Relaxed structures from a DFT study of interstitial C at the Si core of the Frank partial of vacancy type in SiC (P63mc)

They can include metastable forms and reference structures, such as a clean host or a free molecule. Learned potentials proposed many of the starting structures, and made any amorphous part.

The defect in the perfect supercell (C385Si384, charge -2), relaxed in r2SCAN:
769
Lattice="15.992 -20.1532 0 15.992 20.1532 0 0 0 12.3107" pbc="T T T"
Si 17.767 -17.635 0.003
C 17.762 -15.745 0.015
C 21.314 -13.225 0.018
Si 19.501 -12.589 0.038
C 19.534 -10.691 0.026
Si 21.313 -10.085 0.013
C 16.002 -8.249 0.018
C 21.331 -8.19 0.009
Si 17.744 -7.593 0.012
Si 23.101 -7.565 0.004
C 12.439 -5.673 -0.001
C 17.773 -5.672 0.006
C 23.105 -5.668 0.002
Si 15.994 -5.06 0.004
Si 21.327 -5.041 0.002
Si 26.655 -5.048 0
C 15.993 -3.159 0.002
C 21.326 -3.151 -0.001
Si 14.218 -2.532 0
Si 19.545 -2.527 0.001
C 8.885 -0.632 0
C 14.215 -0.632 0
C 19.546 -0.63 -0.001
Si 5.33 -0.006 -0.001
Si 10.662 -0.009 0
Si 15.992 -0.01 0
C 5.33 1.879 0.002
C 10.662 1.88 0.001
C 15.992 1.881 -0.001
Si 7.104 2.515 0.003
Si 12.438 2.511 0.001
C 7.107 4.409 0.006
C 12.44 4.406 0.001
Si 5.322 5.041 0.009
Si 10.661 5.031 0.003
C 10.665 6.919 0.004
Si 14.216 7.549 0.001
Si 8.886 7.55 0.008
C 8.891 9.446 0.008
C 14.218 9.444 0.001
Si 10.663 10.068 0.004
Si 15.993 10.068 -0.001
C 10.666 11.957 0.002
Si 12.44 12.587 0
Si 16.052 -10.49 0.064
C 16.353 -12.372 0.307
Si 15.102 -17.646 1.537
C 15.106 -15.766 1.54
Si 13.338 -15.121 1.52
C 13.334 -13.242 1.521
Si 11.561 -12.605 1.522
C 11.547 -10.711 1.531
Si 13.344 -10.1 1.506
C 7.996 -8.196 1.533
C 13.332 -8.203 1.532
C 23.995 -8.193 1.544
Si 9.779 -7.569 1.532
Si 15.126 -7.593 1.518
Si 25.768 -7.565 1.542
Si 20.452 -7.54 1.547
C 9.773 -5.671 1.535
C 15.104 -5.672 1.543
C 25.769 -5.67 1.54
C 20.45 -5.649 1.544
Si 13.335 -5.055 1.538
Si 8 -5.048 1.535
Si 18.659 -5.049 1.539
Si 23.991 -5.045 1.54
C 2.666 -3.16 1.536
C 7.997 -3.158 1.537
C 13.327 -3.158 1.538
C 18.66 -3.154 1.54
C 23.99 -3.156 1.538
C 29.319 -3.161 1.536
Si 6.22 -2.526 1.537
Si 11.553 -2.53 1.537
Si 16.881 -2.529 1.539
Si 22.212 -2.525 1.539
Si 27.542 -2.528 1.535
C 0.889 -0.636 1.533
C 6.219 -0.633 1.538
C 11.55 -0.632 1.539
C 16.881 -0.63 1.539
C 22.211 -0.629 1.537
C 27.54 -0.636 1.532
Si 2.665 -0.007 1.537
Si 7.996 -0.008 1.539
Si 13.327 -0.01 1.538
Si 18.657 -0.009 1.538
Si 23.988 -0.007 1.534
Si 29.318 -0.009 1.531
C 2.666 1.876 1.54
C 7.997 1.88 1.54
C 13.327 1.881 1.539
C 18.656 1.882 1.536
C 23.986 1.881 1.531
C 29.315 1.872 1.528
Si 4.442 2.516 1.541
Si 9.772 2.512 1.54
Si 15.103 2.511 1.538
Si 20.433 2.512 1.534
Si 25.766 2.513 1.528
C 4.448 4.404 1.549
C 9.776 4.406 1.542
C 15.104 4.406 1.537
C 20.432 4.406 1.532
C 25.762 4.405 1.524
Si 7.996 5.032 1.544
Si 13.327 5.029 1.539
Si 18.657 5.03 1.534
Si 23.989 5.031 1.528
C 8.005 6.92 1.548
C 13.329 6.919 1.54
C 18.655 6.919 1.534
C 23.982 6.918 1.528
Si 11.552 7.55 1.543
Si 16.881 7.549 1.537
Si 22.21 7.549 1.531
C 11.554 9.444 1.543
C 16.881 9.444 1.537
C 22.208 9.444 1.533
Si 7.999 10.069 1.546
Si 13.328 10.068 1.54
Si 18.658 10.068 1.535
Si 23.99 10.067 1.53
C 13.33 11.956 1.539
C 18.658 11.956 1.535
Si 15.105 12.587 1.537
Si 20.436 12.588 1.534
C 15.105 14.481 1.536
C 20.435 14.482 1.535
Si 13.328 15.106 1.537
Si 18.659 15.107 1.536
Si 16.881 17.626 1.535
Si 18.658 -15.11 1.561
C 18.764 -13.244 1.644
C 22.221 -10.704 1.552
Si 18.72 -10.015 1.6
C 18.697 -8.142 1.555
Si 6.223 7.552 1.552
Si 17.088 -12.438 1.835
C 17.015 -10.55 1.751
Si 14.257 -12.589 3.041
C 15.995 -18.283 3.073
Si 17.77 -17.639 3.079
C 17.776 -15.751 3.091
Si 16.005 -15.112 3.07
C 10.659 -13.236 3.059
C 16.025 -13.237 3.148
C 21.38 -13.235 3.117
Si 19.622 -12.597 3.138
C 8.882 -10.709 3.069
C 14.241 -10.694 3.063
C 19.607 -10.697 3.124
Si 10.667 -10.088 3.064
Si 21.354 -10.076 3.105
Si 16.017 -10.016 3.144
C 10.663 -8.197 3.071
C 21.341 -8.183 3.089
C 15.987 -8.143 3.11
Si 7.11 -7.566 3.071
Si 12.449 -7.572 3.067
Si 17.774 -7.551 3.086
Si 23.108 -7.56 3.086
C 7.108 -5.67 3.074
C 12.439 -5.671 3.076
C 17.773 -5.655 3.085
C 23.108 -5.664 3.082
Si 5.333 -5.047 3.074
Si 10.666 -5.05 3.074
Si 15.99 -5.049 3.078
Si 21.328 -5.039 3.082
Si 26.656 -5.046 3.077
C 5.331 -3.159 3.076
C 10.662 -3.158 3.076
C 15.992 -3.153 3.079
C 21.326 -3.15 3.081
C 26.655 -3.159 3.075
Si 3.555 -2.526 3.075
Si 8.886 -2.528 3.076
Si 14.216 -2.528 3.076
Si 19.546 -2.526 3.078
Si 24.877 -2.526 3.076
C 3.555 -0.634 3.076
C 8.885 -0.632 3.078
C 14.215 -0.63 3.077
C 19.546 -0.629 3.077
C 24.876 -0.632 3.074
C 30.207 -0.636 3.071
Si 5.331 -0.006 3.078
Si 10.661 -0.009 3.077
Si 15.992 -0.009 3.077
Si 21.322 -0.007 3.075
Si 26.654 -0.007 3.071
C 5.333 1.88 3.081
C 10.662 1.881 3.079
C 15.991 1.881 3.077
C 21.321 1.882 3.073
C 26.652 1.878 3.068
Si 7.109 2.513 3.081
Si 12.438 2.511 3.078
Si 17.768 2.511 3.075
Si 23.099 2.512 3.07
Si 28.431 2.514 3.066
C 7.117 4.404 3.086
C 12.441 4.406 3.079
C 17.767 4.406 3.073
C 23.096 4.406 3.066
C 28.429 4.402 3.061
Si 5.339 5.034 3.088
Si 10.663 5.03 3.081
Si 15.992 5.029 3.076
Si 21.322 5.03 3.07
Si 26.657 5.031 3.062
C 10.668 6.919 3.083
C 15.992 6.918 3.076
C 21.318 6.918 3.069
Si 14.216 7.549 3.078
Si 19.545 7.549 3.072
Si 24.879 7.549 3.064
Si 8.89 7.551 3.087
C 8.893 9.446 3.086
C 14.217 9.444 3.079
C 19.544 9.444 3.074
Si 10.665 10.068 3.082
Si 15.993 10.068 3.076
Si 21.323 10.068 3.071
C 10.667 11.957 3.081
C 15.994 11.956 3.076
C 21.322 11.957 3.072
Si 12.441 12.588 3.078
Si 17.77 12.588 3.074
C 12.441 14.482 3.076
C 17.77 14.482 3.075
Si 15.994 15.106 3.075
C 15.993 16.992 3.074
Si 14.216 17.626 3.074
Si 15.994 20.143 3.073
Si 15.105 -17.638 4.607
C 15.105 -15.75 4.604
Si 13.332 -15.117 4.596
Si 18.66 -15.111 4.627
C 13.337 -13.23 4.585
Si 11.561 -12.605 4.594
C 11.553 -10.708 4.603
C 22.242 -10.704 4.642
Si 13.339 -10.086 4.6
Si 18.671 -10.081 4.638
C 7.995 -8.196 4.609
C 13.326 -8.191 4.614
C 18.665 -8.187 4.628
C 24 -8.192 4.625
Si 9.777 -7.567 4.608
Si 20.439 -7.562 4.624
Si 25.771 -7.564 4.621
Si 15.1 -7.541 4.629
C 9.772 -5.67 4.612
C 20.439 -5.663 4.62
C 25.77 -5.669 4.617
C 15.099 -5.649 4.627
Si 7.998 -5.047 4.612
Si 13.325 -5.043 4.616
Si 18.657 -5.043 4.621
Si 23.991 -5.045 4.619
C 2.667 -3.16 4.614
C 7.996 -3.158 4.614
C 13.324 -3.152 4.616
C 18.659 -3.151 4.619
C 23.99 -3.156 4.617
C 29.32 -3.16 4.613
Si 6.22 -2.526 4.615
Si 11.55 -2.526 4.615
Si 16.881 -2.526 4.617
Si 22.212 -2.524 4.618
Si 27.543 -2.527 4.613
C 0.89 -0.637 4.612
C 6.22 -0.632 4.617
C 11.549 -0.63 4.617
C 16.88 -0.629 4.616
C 22.211 -0.629 4.615
C 27.542 -0.634 4.61
Si 2.666 -0.006 4.615
Si 7.996 -0.007 4.617
Si 13.326 -0.009 4.616
Si 18.657 -0.008 4.615
Si 23.988 -0.007 4.612
Si 29.32 -0.008 4.609
C 2.667 1.879 4.618
C 7.998 1.88 4.62
C 13.327 1.881 4.617
C 18.656 1.882 4.614
C 23.986 1.88 4.609
C 29.319 1.876 4.605
Si 4.442 2.517 4.62
Si 9.774 2.511 4.619
Si 15.103 2.511 4.616
Si 20.433 2.512 4.611
Si 25.765 2.513 4.605
C 4.448 4.409 4.626
C 9.779 4.405 4.621
C 15.104 4.406 4.615
C 20.43 4.406 4.608
C 25.76 4.405 4.6
Si 8.002 5.031 4.625
Si 13.328 5.029 4.618
Si 18.656 5.03 4.611
Si 23.987 5.03 4.604
C 8.021 6.918 4.635
C 13.33 6.918 4.618
C 18.654 6.919 4.611
C 23.982 6.918 4.601
Si 11.553 7.549 4.622
Si 16.88 7.549 4.614
Si 22.209 7.549 4.606
Si 6.25 7.553 4.645
C 11.555 9.444 4.621
C 16.88 9.444 4.615
C 22.208 9.445 4.609
Si 8.012 10.071 4.631
Si 13.329 10.068 4.618
Si 18.657 10.068 4.612
Si 23.989 10.067 4.606
C 13.331 11.956 4.617
C 18.658 11.956 4.613
Si 15.106 12.587 4.615
Si 20.436 12.588 4.611
C 15.106 14.481 4.614
C 20.435 14.482 4.613
Si 13.329 15.106 4.615
Si 18.659 15.106 4.613
Si 16.882 17.625 4.613
C 18.68 -13.224 4.651
Si 16.889 -12.596 4.664
C 16.892 -10.697 4.664
C 15.993 -18.277 6.146
Si 15.987 -15.117 6.148
C 10.654 -13.235 6.129
Si 14.217 -12.605 6.135
C 8.88 -10.708 6.143
C 14.215 -10.705 6.145
Si 10.664 -10.087 6.141
C 10.658 -8.195 6.147
Si 7.109 -7.565 6.148
C 30.208 -0.637 6.148
Si 26.654 -0.008 6.149
C 26.651 1.878 6.144
Si 23.097 2.512 6.147
Si 28.43 2.513 6.142
C 23.093 4.405 6.141
C 28.425 4.404 6.132
Si 21.32 5.03 6.146
Si 26.652 5.031 6.136
C 21.314 6.919 6.143
Si 19.542 7.55 6.148
Si 24.874 7.549 6.138
Si 21.321 10.068 6.147
C 21.322 11.957 6.149
Si 15.993 20.145 6.149
Si 17.768 -17.636 6.155
C 17.769 -15.744 6.161
C 15.991 -13.236 6.155
C 21.339 -13.23 6.175
Si 19.557 -12.597 6.185
C 19.563 -10.702 6.177
Si 15.996 -10.076 6.171
Si 21.332 -10.083 6.172
C 15.988 -8.181 6.164
C 21.33 -8.191 6.165
Si 12.439 -7.566 6.15
Si 17.768 -7.563 6.165
Si 23.103 -7.564 6.162
C 7.107 -5.67 6.151
C 12.435 -5.667 6.154
C 17.769 -5.663 6.16
C 23.103 -5.668 6.158
Si 5.333 -5.046 6.152
Si 10.662 -5.047 6.152
Si 15.991 -5.039 6.161
Si 21.323 -5.046 6.159
Si 26.656 -5.047 6.155
C 5.331 -3.158 6.153
C 10.66 -3.156 6.154
C 21.324 -3.155 6.157
C 26.655 -3.159 6.153
C 15.994 -3.149 6.158
Si 3.555 -2.526 6.153
Si 8.885 -2.527 6.154
Si 14.215 -2.526 6.155
Si 19.546 -2.526 6.157
Si 24.877 -2.526 6.154
C 3.555 -0.633 6.154
C 8.884 -0.632 6.156
C 14.215 -0.629 6.155
C 19.546 -0.629 6.155
C 24.876 -0.632 6.151
Si 5.33 -0.005 6.156
Si 10.661 -0.008 6.156
Si 15.992 -0.009 6.155
Si 21.322 -0.007 6.153
C 5.332 1.882 6.159
C 10.662 1.881 6.158
C 15.992 1.882 6.155
C 21.32 1.881 6.15
Si 7.107 2.514 6.159
Si 12.438 2.511 6.157
Si 17.768 2.511 6.153
C 7.112 4.407 6.162
C 12.441 4.406 6.157
C 17.768 4.407 6.152
Si 5.332 5.036 6.166
Si 10.664 5.03 6.16
Si 15.992 5.029 6.154
C 10.672 6.918 6.164
C 15.992 6.918 6.154
Si 14.217 7.549 6.157
Si 8.897 7.551 6.171
C 8.9 9.446 6.169
C 14.218 9.444 6.157
C 19.543 9.444 6.15
Si 10.669 10.069 6.163
Si 15.993 10.068 6.154
C 10.668 11.957 6.159
C 15.994 11.956 6.154
Si 12.442 12.588 6.156
Si 17.771 12.588 6.152
C 12.441 14.481 6.154
C 17.77 14.481 6.152
Si 15.994 15.105 6.152
C 15.993 16.991 6.151
Si 14.216 17.625 6.151
Si 15.101 -17.642 7.683
C 15.095 -15.756 7.675
Si 13.321 -15.123 7.673
Si 18.649 -15.113 7.706
C 13.31 -13.238 7.66
C 18.659 -13.228 7.708
Si 11.54 -12.606 7.671
Si 16.87 -12.596 7.679
C 11.541 -10.709 7.679
C 16.882 -10.699 7.685
C 22.224 -10.706 7.71
Si 13.326 -10.088 7.685
Si 18.657 -10.086 7.711
C 7.993 -8.195 7.686
C 13.322 -8.192 7.687
C 18.66 -8.191 7.704
C 23.994 -8.195 7.701
Si 9.775 -7.566 7.687
Si 15.101 -7.555 7.702
Si 20.433 -7.566 7.704
Si 25.767 -7.566 7.697
C 9.771 -5.669 7.69
C 15.1 -5.658 7.696
C 20.436 -5.667 7.698
C 25.768 -5.671 7.694
Si 7.998 -5.047 7.691
Si 13.326 -5.045 7.694
Si 18.655 -5.048 7.701
Si 23.989 -5.047 7.696
C 2.667 -3.161 7.691
C 7.996 -3.157 7.693
C 13.325 -3.154 7.694
C 18.659 -3.154 7.696
C 23.989 -3.158 7.693
C 29.319 -3.162 7.69
Si 6.22 -2.526 7.693
Si 11.55 -2.527 7.694
Si 16.881 -2.527 7.698
Si 22.211 -2.527 7.695
Si 27.542 -2.528 7.691
C 0.891 -0.641 7.685
C 6.219 -0.632 7.694
C 11.549 -0.631 7.695
C 16.881 -0.629 7.695
C 22.21 -0.631 7.692
C 27.54 -0.636 7.688
Si 2.664 -0.005 7.692
Si 7.995 -0.007 7.695
Si 13.327 -0.009 7.695
Si 18.657 -0.008 7.694
Si 23.986 -0.008 7.689
Si 29.319 -0.01 7.686
C 2.664 1.88 7.694
C 7.996 1.881 7.697
C 13.327 1.881 7.695
C 18.656 1.882 7.692
C 23.983 1.879 7.685
C 29.315 1.872 7.681
Si 4.439 2.517 7.698
Si 9.772 2.512 7.697
Si 15.103 2.511 7.694
Si 20.433 2.512 7.689
Si 25.761 2.511 7.681
C 4.441 4.409 7.702
C 9.775 4.407 7.699
C 15.105 4.406 7.693
C 20.432 4.407 7.687
C 25.752 4.402 7.672
Si 7.996 5.032 7.702
Si 13.328 5.03 7.696
Si 18.657 5.03 7.69
Si 23.982 5.031 7.678
C 8.004 6.92 7.707
C 13.331 6.918 7.697
C 18.655 6.919 7.689
C 23.968 6.918 7.671
Si 11.555 7.55 7.701
Si 16.881 7.549 7.692
Si 6.222 7.552 7.715
Si 22.202 7.55 7.68
C 11.557 9.444 7.701
C 16.881 9.444 7.693
C 22.204 9.445 7.684
Si 8.001 10.069 7.705
Si 13.33 10.068 7.697
Si 18.657 10.068 7.69
Si 23.984 10.069 7.682
C 13.331 11.956 7.695
C 18.658 11.956 7.691
Si 15.106 12.587 7.693
Si 20.436 12.588 7.689
C 15.106 14.48 7.692
C 20.435 14.482 7.691
Si 13.329 15.105 7.692
Si 18.66 15.106 7.691
Si 16.882 17.623 7.689
C 15.992 -18.296 9.214
Si 17.761 -17.637 9.233
C 17.759 -15.747 9.238
Si 15.977 -15.107 9.219
C 10.612 -13.237 9.19
C 15.984 -13.23 9.154
C 21.322 -13.232 9.25
Si 14.207 -12.609 9.203
C 8.869 -10.707 9.217
C 14.207 -10.705 9.214
C 19.558 -10.709 9.245
Si 10.653 -10.085 9.217
Si 15.991 -10.065 9.217
Si 21.321 -10.086 9.246
C 10.658 -8.194 9.223
C 15.983 -8.176 9.227
C 21.326 -8.194 9.242
Si 7.11 -7.566 9.227
Si 12.445 -7.567 9.231
Si 17.763 -7.569 9.245
Si 23.098 -7.566 9.239
C 7.108 -5.67 9.229
C 12.437 -5.668 9.23
C 17.77 -5.667 9.238
C 23.102 -5.669 9.235
Si 15.989 -5.055 9.243
Si 5.333 -5.047 9.23
Si 10.665 -5.049 9.23
Si 21.322 -5.048 9.238
Si 26.655 -5.048 9.232
C 5.331 -3.158 9.231
C 10.661 -3.157 9.232
C 15.993 -3.157 9.236
C 21.324 -3.156 9.234
C 26.654 -3.161 9.229
Si 3.554 -2.526 9.231
Si 8.886 -2.527 9.232
Si 14.216 -2.53 9.235
Si 19.545 -2.528 9.235
Si 24.876 -2.528 9.231
C 3.553 -0.633 9.231
C 8.884 -0.632 9.233
C 14.215 -0.631 9.233
C 19.546 -0.63 9.232
C 24.874 -0.634 9.228
C 30.206 -0.641 9.225
Si 5.329 -0.005 9.233
Si 10.661 -0.009 9.234
Si 15.992 -0.01 9.234
Si 21.322 -0.008 9.23
Si 26.65 -0.011 9.226
C 5.33 1.881 9.236
C 10.662 1.881 9.235
C 15.992 1.881 9.233
C 21.321 1.881 9.228
C 26.644 1.874 9.221
Si 7.104 2.515 9.237
Si 12.438 2.511 9.234
Si 17.768 2.511 9.231
Si 23.098 2.512 9.225
Si 28.422 2.506 9.216
C 7.107 4.408 9.24
C 12.44 4.406 9.235
C 17.768 4.407 9.229
C 23.095 4.406 9.221
C 28.406 4.391 9.2
Si 5.323 5.035 9.246
Si 10.661 5.031 9.237
Si 15.993 5.029 9.232
Si 21.322 5.031 9.225
Si 26.641 5.031 9.208
C 10.665 6.919 9.24
C 15.993 6.918 9.232
C 21.317 6.919 9.224
Si 14.217 7.549 9.235
Si 19.544 7.55 9.228
Si 8.885 7.55 9.245
Si 24.853 7.55 9.207
C 8.891 9.445 9.244
C 14.219 9.444 9.235
C 19.544 9.444 9.229
Si 10.664 10.068 9.239
Si 15.994 10.068 9.232
Si 21.322 10.068 9.226
C 10.666 11.957 9.236
C 15.995 11.956 9.232
C 21.322 11.957 9.228
Si 12.44 12.587 9.233
Si 17.771 12.587 9.23
C 12.441 14.481 9.231
C 17.771 14.481 9.23
Si 15.994 15.105 9.23
C 15.993 16.991 9.229
Si 14.215 17.623 9.228
Si 15.993 20.136 9.222
Si 19.532 -12.605 9.261
Si 15.084 -17.674 10.739
C 15.059 -15.823 10.707
Si 13.306 -15.128 10.734
C 13.21 -13.252 10.677
Si 11.497 -12.604 10.72
C 11.524 -10.709 10.746
C 16.894 -10.686 10.672
Si 18.638 -15.111 10.784
C 18.648 -13.244 10.793
Si 16.856 -12.598 10.764
C 22.214 -10.706 10.786
Si 13.32 -10.088 10.758
Si 18.634 -10.085 10.774
C 7.995 -8.196 10.765
C 13.324 -8.195 10.764
C 18.66 -8.191 10.78
C 23.993 -8.195 10.777
Si 9.778 -7.569 10.766
Si 15.126 -7.604 10.81
Si 20.428 -7.566 10.782
Si 25.766 -7.566 10.774
C 9.773 -5.671 10.769
C 15.105 -5.679 10.777
C 20.438 -5.666 10.777
C 25.768 -5.671 10.772
Si 13.335 -5.057 10.773
Si 18.655 -5.053 10.781
Si 7.999 -5.048 10.769
Si 23.989 -5.047 10.773
C 2.666 -3.16 10.769
C 7.996 -3.158 10.77
C 13.328 -3.16 10.772
C 18.659 -3.156 10.774
C 23.989 -3.157 10.771
C 29.319 -3.162 10.768
Si 6.22 -2.526 10.77
Si 11.553 -2.53 10.771
Si 16.88 -2.531 10.775
Si 22.211 -2.525 10.771
Si 27.54 -2.531 10.768
C 0.888 -0.638 10.766
C 6.219 -0.632 10.771
C 11.55 -0.633 10.772
C 16.881 -0.631 10.772
C 22.211 -0.63 10.769
C 27.535 -0.642 10.765
Si 2.663 -0.005 10.77
Si 7.995 -0.007 10.773
Si 13.327 -0.01 10.772
Si 18.657 -0.009 10.771
Si 23.987 -0.007 10.767
Si 29.311 -0.019 10.763
C 2.662 1.879 10.772
C 7.996 1.881 10.774
C 13.327 1.88 10.772
C 18.656 1.881 10.769
C 23.985 1.88 10.764
C 29.301 1.855 10.756
Si 4.438 2.518 10.776
Si 9.771 2.513 10.774
Si 15.103 2.511 10.771
Si 20.434 2.512 10.767
Si 25.764 2.512 10.761
C 4.437 4.406 10.782
C 9.773 4.407 10.776
C 15.104 4.406 10.771
C 20.432 4.407 10.765
C 25.759 4.405 10.756
Si 7.992 5.033 10.779
Si 13.327 5.03 10.773
Si 18.657 5.03 10.768
Si 23.987 5.032 10.76
C 7.997 6.921 10.782
C 13.329 6.919 10.774
C 18.656 6.919 10.768
C 23.978 6.92 10.759
Si 11.552 7.55 10.777
Si 16.881 7.549 10.77
Si 22.208 7.55 10.764
Si 6.209 7.551 10.792
C 11.555 9.444 10.777
C 16.881 9.444 10.771
C 22.206 9.445 10.765
Si 7.994 10.068 10.782
Si 13.329 10.068 10.774
Si 18.658 10.068 10.768
Si 23.987 10.067 10.762
C 13.33 11.956 10.772
C 18.658 11.956 10.769
Si 15.106 12.587 10.77
Si 20.436 12.588 10.767
C 15.106 14.48 10.769
C 20.435 14.482 10.768
Si 13.328 15.105 10.77
Si 18.659 15.106 10.769
Si 16.881 17.625 10.768
C 15.694 -13.478 11.906
Si 15.939 -15.204 12.243
Si 14.118 -12.653 12.21
C 15.986 -18.279 12.298
C 10.649 -13.234 12.293
C 8.879 -10.709 12.302
C 14.147 -10.75 12.271
Si 10.666 -10.091 12.298
C 10.661 -8.198 12.304
Si 7.111 -7.566 12.305
Si 12.449 -7.576 12.306
C 7.108 -5.671 12.307
Si 10.667 -5.051 12.308
Si 5.333 -5.047 12.307
C 5.331 -3.159 12.309
C 10.662 -3.159 12.309
C 26.654 -3.161 12.309
Si 3.555 -2.526 12.308
Si 8.887 -2.528 12.309
Si 24.876 -2.527 12.309
C 3.554 -0.634 12.308
C 24.875 -0.633 12.306
C 30.205 -0.639 12.303
Si 21.322 -0.008 12.308
Si 26.652 -0.009 12.304
C 21.321 1.882 12.306
C 26.65 1.877 12.3
Si 17.768 2.511 12.308
Si 23.099 2.513 12.303
Si 28.431 2.51 12.297
C 17.768 4.406 12.307
C 23.097 4.406 12.3
C 28.427 4.401 12.292
Si 15.992 5.029 12.309
Si 21.323 5.03 12.303
Si 26.656 5.033 12.294
C 15.993 6.918 12.309
C 21.319 6.919 12.304
Si 19.545 7.549 12.306
Si 24.874 7.549 12.299
C 19.544 9.444 12.307
Si 21.323 10.068 12.305
C 15.994 11.956 12.309
C 21.323 11.957 12.306
Si 17.771 12.588 12.308
C 12.441 14.481 12.309
C 17.77 14.481 12.308
Si 15.994 15.106 12.308
C 15.993 16.991 12.307
Si 14.215 17.624 12.307
Si 15.991 20.145 12.304
